Within r2SCAN+rVV10, V_W^{0} (site 3 of 3) in W3Ta2S9Se in #160 (45-atom simulation cell, with respect to the elemental phases) is found to have a defect formation energy of 5.6 eV.

Within LDA, S_Ag^{0} in AgMgCsS2 in #67 (30-atom simulation cell, with respect to the elemental phases) (remark: doubtful: it includes the strain energy of another functional's geometry) is found to have a defect formation energy of 1.0 eV.

Within r2SCAN, Si_i^{0} in AgRbSiF6 in #149 (27-atom simulation cell, with respect to the elemental phases) is found to have a defect formation energy of 3.5 eV.

V_Ir^{0} in Ir2Hf2La in #139 (25-atom simulation cell, with respect to the elemental phases) was studied in r2SCAN, where its defect formation energy equals 4.3 eV.

Within HSE06, a neutral N interstitial in HfTa2Nb3N6 in P-6m2 (48-atom cell, from the pure elements) (remark: doubtful: it includes the strain energy of another functional's geometry) is found to have a defect formation energy of 4.5 eV.

Within optB88-vdW, a neutral Mg vacancy in MgAuSb in I-4m2 (under -2% of biaxial strain in the (001) plane, 24-atom cell, from the pure elements) is found to have a defect formation energy of 1.0 eV.

V_As^{0} (next to 3 Al and 1 In) in AlGaInAs3 in #156 (24-atom simulation cell, with respect to the elemental phases) was studied in MACE-MPA-0 (machine-learned potential), where its defect formation energy equals 2.7 eV.

Within PBEsol, V_O^{0} in CdMn7O12 in #204 (40-atom simulation cell, with respect to the elemental phases) is found to have a defect formation energy of 3.9 eV.

V_Zn^{0} (14-fold site) in Zn4AgAu3 in #166 (32-atom simulation cell, with respect to the elemental phases) was studied in r2SCAN, where its defect formation energy equals 0.5 eV.

Within r2SCAN+SOC, Cl_Br^{0} in WTl2Cl4Br2 in #12 (36-atom simulation cell, with respect to the elemental phases) (remark: doubtful: it includes the strain energy of another functional's geometry) is found to have a defect formation energy of -0.4 eV.

Within LDA, V_La^{0} (8-fold site) in BiSn4La3 in #140 (32-atom simulation cell, with respect to the elemental phases) (remark: doubtful: it includes the strain energy of another functional's geometry) is found to have a defect formation energy of 2.7 eV.

Within PBEsol, V_Pd^{0} in Pd2Sc5As in #69 (32-atom simulation cell, with respect to the elemental phases) is found to have a defect formation energy of 2.4 eV.

Within BEEF-vdW, Co_Ga^{0} in AlGaNi2Co2Ti2 in #115 (32-atom simulation cell, with respect to the elemental phases) (remark: doubtful: it includes the strain energy of another functional's geometry) is found to have a defect formation energy of 1.3 eV.

V_Sc^{0} (next to 2 Al, 6 Mg and 6 Sc) in AlSc6Mg5 in #65 (36-atom simulation cell, with respect to the elemental phases) was studied in r2SCAN, where its defect formation energy equals 1.9 eV.

V_Pd^{0} (site 6 of 7) in BiPd14Pt in #38 (32-atom simulation cell, with respect to the elemental phases) was studied in PBEsol, where its defect formation energy equals 0.8 eV.

Within r2SCAN+D3(BJ), Te_S^{0} (site 5 of 5) in W2Nb2S5Te3 in #156 (36-atom simulation cell, with respect to the elemental phases) is found to have a defect formation energy of 1.1 eV.

Within BEEF-vdW, a neutral Lu vacancy in a sheet of LuScS2Br2 (36-atom cell, from the pure elements) (remark: doubtful: it includes the strain energy of another functional's geometry) is found to have a defect formation energy of 9.2 eV.

Within r2SCAN, N_i^{0} in In7Te in #225 (Te-rich limit, 32-atom supercell) is found to have a defect formation energy of 1.3 eV.

V_Ag^{0} in AgV2O6 in #2 (36-atom simulation cell, with respect to the elemental phases) was studied in r2SCAN (remark: doubtful: it includes the strain energy of another functional's geometry), where its defect formation energy equals 2.4 eV.

O_i^{0} in IrTi2CaO8 in #65 (24-atom simulation cell, with respect to the elemental phases) was studied in rev-vdW-DF2 (remark: doubtful: it includes the strain energy of another functional's geometry), where its defect formation energy equals 0.9 eV.

Cu_W^{0} in CuPtW in #129 (54-atom simulation cell, with respect to the elemental phases) was studied in PBEsol, where its defect formation energy equals 1.2 eV.

A neutral Ge vacancy (next to 2 Ge and 2 Sn) in SnGe in Cm (36-atom cell, Sn-rich) was studied in PBEsol, where its defect formation energy equals 1.3 eV.

Within r2SCAN, a neutral Ca vacancy (15-fold site) in Ca2GaAl2 in C2/m (30-atom cell, from the pure elements) is found to have a defect formation energy of 2.5 eV.

Within r2SCAN, S_Ge^{0} in GeSH2 in #8 (36-atom simulation cell, with respect to the elemental phases) (remark: doubtful: it includes the strain energy of another functional's geometry) is found to have a defect formation energy of 2.3 eV.